* amorphous InGaZnO4 of low density (5.53 g/cm³), In atom (neighbours O at 2.17, 2.17, 2.20, 2.22, 2.29 and 2.31 Å; nearest metal Zn at 3.04 Å; 4.66 Å from the defect) at an O vacancy (charge +1; the missing O was bonded to 1 Ga and 2 Zn; nearest metals Ga at 1.6 Å, Zn at 1.9 Å, Ga at 3.0 Å, Zn at 3.2 Å and Ga at 3.7 Å): DFT-r2SCAN (remark: not checked against measurements; a learned potential made the glass; this method's Ga and In couplings were 30 to 70% too small in two measured radicals; the isotropic part lacks core polarization; this form is never the stable one in HSE06) isotropic ¹¹⁵In hyperfine coupling 40.6 MHz, principal ¹¹⁵In hyperfine value (smallest in size) 39.9 MHz, principal ¹¹⁵In hyperfine value (middle in size) 40.3 MHz, principal ¹¹⁵In hyperfine value (largest in size) 41.6 MHz